With rev-vdW-DF2, we obtain for the band of the O-H stretch of hydrogen-bonded OH bonded to two Hf (one mode per cell) at the reacting site before the step O-H* + Ru(EtCp)(dmpd) → O-Ru(EtCp)* + Hdmpd (dmpd = 2,4-dimethylpentadienyl) on OH-covered monoclinic HfO2(-111) (2.3 terminal OH nm⁻², 2.3 bridging OH nm⁻²) (in-plane cell area of 1.3 nm²) a mean length of the stretching bonds of 1.012 Å. With r2SCAN, we obtain for F-43m GaAs containing 6.9×10²⁰ cm⁻³ of P_As defects (3.12% of As sites) (neutral dopants in a periodic supercell, undoped r2SCAN lattice parameters) a mean linear lattice strain if the cell were freed of -0.124 % and a linear lattice strain per dopant density of -1.80 Å³. Calculations on the reaction WF5* → WF4* + F* (further dissociation; following WF6 → WF5* + F*; the grafted W is bonded to two O of the surface) on bare ZrO2(-111) in the monoclinic phase (A = 1.33 nm² per surface cell) with HSE06-D3(BJ)//r²SCAN+rVV10 (remark: not checked against measurements) yield a reaction energy of -0.12 eV and a reaction energy (to the product, at the best site found) of -0.79 eV. With harmonic transition-state theory on rev-vdW-DF2, we obtain for the reaction Si3H8* → SiH3SiH2* + SiH3* on Si-terminated MnP-type RhSi(011) (axes b < a < c) precovered with 10.1 F per nm² (1.58 nm² cell) (remark: this method missed its lab check on clean surfaces' barriers; the layer has a lower arrangement that the search missed; the surface itself rearranges; counts from the reactant's rearranged layer; the top may be too high, as its layer is in a higher form than the reactant's; may include a further rebuilding of the surface; only an estimate, as no saddle converged) a log10 of the reaction probability per collision from the gas (300 °C, if the layer doesn't block it) of -7.9.